When monoclinic Sr2HfPtO6 (C2/m) is calculated with DFT (r2SCAN) (remark: doubtful: two programs disagree under PBEsol), the minimum optical phonon frequency ω_min at the Γ point (imaginary modes negative) is 59.48 1/cm. We ran TASK on monoclinic Mg2Zn3Se3S2 (Cm) and found that its electron effective mass is 0.25 m_e. We ran hybrid DFT (HSE06) on B2 rhodium aluminide (Pm-3m) and found that its calculated band-gap energy is 0.00 eV. When RhCuAl4 (P4/mcc) is calculated with DFT (PBEsol), the calculated band-gap energy is 0.00 eV. When orthorhombic Si2CN4 (Aea2) (uniaxial strain ε = +1.2% along [100]) is calculated with HISS, the calculated band-gap energy is 6.49 eV. We ran hybrid DFT (HSE06) on B2 PdCu (at a pressure of 16 GPa) (remark: without LO-TO splitting) and found that its maximum zone-center phonon frequency (no LO-TO splitting) is 247 1/cm. We ran SCAN on tetragonal CsMg2Cd2As3 (P4mm) and found that its E_f is -0.56 eV atom⁻¹. When rhombohedral LuAuO2 (R-3m) is calculated with HSE06+BSE, the n(589 nm) with excitonic effects is 2.562. When monoclinic Ba6Se3Te2S (C2/m) is calculated with DFT (PBEsol), the bulk modulus B0 is 38 GPa. When monoclinic LaInSe2 (P2_1/m) is calculated with DFT (r2SCAN), the volume per atom is 27.0 Å³/atom. When trigonal Ti2V (P-3m1) is calculated with RPA@r2SCAN, the E_f is 0.11 eV atom⁻¹. When WF5 (C2/c) (+2.4% biaxial strain in the (001) plane) is calculated with r2SCAN+rVV10, the distance from W to its farthest first-shell neighbor is 1.980 angstrom and the strain along the (001) plane normal is -0.340 %. When RbLiTe (P4/nmm) is calculated with DFT (PBEsol), the bulk modulus B0 is 20 GPa. When monoclinic Bi2OSe2 (C2/m) is calculated with MACE-MPA-0+D3(BJ) (machine-learned potential) (remark: without LO-TO splitting), the maximum zone-center phonon frequency (no LO-TO splitting) is 477 1/cm. When orthorhombic La4Pt4SbP3 (Imm2) is calculated with DFT (PBEsol), the minimum optical phonon frequency ω_min at the Γ point (imaginary modes negative) is -39.50 1/cm. We ran DFT (PBEsol) on Cu2O (Pn-3m) (+1% biaxial strain in the (110) plane) and found that its minimum optical phonon frequency ω_min at the Γ point (imaginary modes negative) is 65.43 1/cm. When MgInGa4S8 (F-43m) (-2% uniaxial strain along [111]) is calculated with DFT (PBEsol), the volume per atom is 19.7 Å³/atom. We ran vdW-DF-cx on Ni4Mg2In5Sn (P-42m) and found that its volume per atom is 19.2 Å³/atom. When tetragonal Gd3InO (P-4m2) is calculated with SevenNet-l3i5 (machine-learned potential), the E_f is -1.46 eV atom⁻¹. When cubic TiNbVW (F-43m) is calculated with optB88-vdW (remark: without LO-TO splitting), the maximum zone-center phonon frequency (no LO-TO splitting) is 246 1/cm. When tetragonal AgCd2GaTe4 (I-42m) (ε_biax = -0.5% in the (001) plane) is calculated with hybrid DFT (HSE06), the strain along the (001) plane normal is 0.635 %. When CdI2-type hafnium diselenide (uniaxial strain ε = -2.4% along [11-20]) is calculated with HSE06+D3(BJ) (remark: without LO-TO splitting), the maximum zone-center phonon frequency (no LO-TO splitting) is 240 1/cm. When rhombohedral GeSi8C (R3m) is calculated with GFN1-xTB (tight binding), the volume per atom is 20.0 Å³/atom. When tetragonal Fr2ZnH4 (I4/mmm) is calculated with r2SCAN+SOC, the electron effective mass is 0.33 m_e.